LiZr3In4 (space group I4/mmm, #139), spin-orbit: if heavy
functional: r²SCAN
logarithmic average phonon frequency ω_log in r2SCAN, including any spin-orbit correction: 13.7 meV
electron–phonon coupling constant times mean square phonon energy (r2SCAN, including any spin–orbit correction): 78 meV²

Sc2RhAl (space group Fm-3m), spin-orbit: if heavy
functional: r²SCAN
logarithmic average phonon frequency ω_log in r2SCAN, including any spin-orbit correction: 13.0 meV
intrinsic London penetration depth from r²SCAN, with any correction for spin-orbit coupling: 55 nm
intrinsic coherence length ξ0 (r²SCAN, SOC-corrected where applicable): 4697 nm
λ⟨ω²⟩: 121 meV²

La2PdGa3 (space group Pmc21, #26), spin-orbit: if heavy
functional: r²SCAN
logarithmic average phonon frequency ω_log in r2SCAN, including any spin-orbit correction: 9.3 meV
intrinsic London penetration depth from r²SCAN, with any correction for spin-orbit coupling: 105 nm
intrinsic coherence length ξ0 (r²SCAN, SOC-corrected where applicable): 69 nm
r2SCAN pairing gap variation over the Fermi surface, with spin-orbit correction if any: 22 %
λ⟨ω²⟩: 95.2 meV²

YZr2N3 (space group P-3m1), spin-orbit: if heavy
functional: r²SCAN
logarithmic average phonon frequency ω_log in r2SCAN, including any spin-orbit correction: 32.4 meV
intrinsic London penetration depth from r²SCAN, with any correction for spin-orbit coupling: 41 nm
intrinsic coherence length ξ0 (r²SCAN, SOC-corrected where applicable): 116 nm
r2SCAN pairing gap variation over the Fermi surface, with spin-orbit correction if any: 46 %
electron–phonon coupling constant times mean square phonon energy (r2SCAN, including any spin–orbit correction): 1007 meV²
thermodynamic critical field μ₀H_c(T = 0 K): 54 mT

ZrGa3 (space group I4/mmm), spin-orbit: if heavy
functional: r²SCAN
logarithmic average phonon frequency ω_log in r2SCAN, including any spin-orbit correction: 14.4 meV
electron–phonon coupling constant times mean square phonon energy (r2SCAN, including any spin–orbit correction): 97 meV²

Sc5O7 (space group C2/m, #12), spin-orbit: if heavy
functional: r²SCAN
logarithmic average phonon frequency ω_log in r2SCAN, including any spin-orbit correction: 40.8 meV
electron–phonon coupling constant times mean square phonon energy (r2SCAN, including any spin–orbit correction): 607 meV²
thermodynamic critical field μ₀H_c(T = 0 K): 0 mT

BaIn2 (space group Imma), spin-orbit: if heavy
functional: r²SCAN
logarithmic average phonon frequency ω_log in r2SCAN, including any spin-orbit correction: 9.4 meV
electron–phonon coupling constant times mean square phonon energy (r2SCAN, including any spin–orbit correction): 21 meV²
clean-limit depairing current density: 0.00 MA/cm²

MoGeAs (space group C2/m, #12), spin-orbit: if heavy
functional: r²SCAN
logarithmic average phonon frequency ω_log in r2SCAN, including any spin-orbit correction: 20.6 meV
electron–phonon coupling constant times mean square phonon energy (r2SCAN, including any spin–orbit correction): 81 meV²

CuAl2Se4 (space group I-4), spin-orbit: if heavy
functional: r²SCAN
logarithmic average phonon frequency ω_log in r2SCAN, including any spin-orbit correction: 10.8 meV
intrinsic London penetration depth from r²SCAN, with any correction for spin-orbit coupling: 106 nm
intrinsic coherence length ξ0 (r²SCAN, SOC-corrected where applicable): 164 nm
r2SCAN pairing gap variation over the Fermi surface, with spin-orbit correction if any: 35 %
electron–phonon coupling constant times mean square phonon energy (r2SCAN, including any spin–orbit correction): 182 meV²

YZr3Al8 (space group P3m1, #156), spin-orbit: if heavy
functional: r²SCAN
logarithmic average phonon frequency ω_log in r2SCAN, including any spin-orbit correction: 23.2 meV
λ⟨ω²⟩: 116 meV²

Y2ZrN3 (space group C2/m), spin-orbit: if heavy
functional: r²SCAN
logarithmic average phonon frequency ω_log in r2SCAN, including any spin-orbit correction: 38.2 meV
intrinsic London penetration depth from r²SCAN, with any correction for spin-orbit coupling: 45 nm
intrinsic coherence length ξ0 (r²SCAN, SOC-corrected where applicable): 1791 nm
electron–phonon coupling constant times mean square phonon energy (r2SCAN, including any spin–orbit correction): 753 meV²

La2Al2Ge3 (space group R-3m), spin-orbit: if heavy
functional: r²SCAN
logarithmic average phonon frequency ω_log in r2SCAN, including any spin-orbit correction: 15.3 meV
electron–phonon coupling constant times mean square phonon energy (r2SCAN, including any spin–orbit correction): 67 meV²